Computed values

We ran HISS on Ga2AlSbAs2 (C222) (remark: doubtful: the cell and its end members may not have kept one structure) and found that its enthalpy of mixing ΔH_mix from the F222 end members Ga2AlSb3 and Ga2AlAs3 is 31.68 meV/atom. When Ga4Al2Sb5As (#21) is calculated with HSE06 (remark: doubtful: the cell and its end members may not have kept one structure), the enthalpy of mixing ΔH_mix from the F222 end members Ga2AlSb3 and Ga2AlAs3 is 12.99 meV/atom.